Calculated properties

| Formula | Case | Theory | Remark | Result |
|---|---|---|---|---|
| HF in the presence of trifluoroacetic acid (TFA) at 250 °C and 15000 Pa | - | B3LYP-D3(BJ) | the pressure is the additive's, beside 1,000 Pa of HF | helper's saddle energy on nitride -0.45 eV; helper's saddle energy on oxide 0.26 eV |
| langbeinite (K2Mg2(SO4)3) | (110) face | r2SCAN meta-GGA | - | surface energy 0.73 J/m2 |